Calculated properties

freestanding anatase (I41/amd) TiO2 (001) slab with 10 cation layers, clean slab by r²SCAN+rVV10 (remark: not checked against measurements) => surface stress along the 3.77 Å cell edge (tensile positive) -1.42 N/m, in-plane surface stress normal to the 3.77 Å lattice vector (positive = tensile) 6.73 N/m, magnitude of the surface stress fxy (x along the 3.77 Å cell edge) 0.01 N/m